Calculated properties

compound  space group  case  method  remark  result
(110)-oriented Mg<sub>3</sub>HfNi<sub>4</sub> surface  P4/mmm  6.5 Å thin film  GAM  doubtful: it includes the strain energy of another functional's geometry  surface energy 1.63 J/m²
Cu<sub>2</sub>ZnSiSTe<sub>3</sub>  Cm  point defect Hg<sub>Zn</sub>, 1 out of 4  PBEsol  -  substitution energy 0.62 eV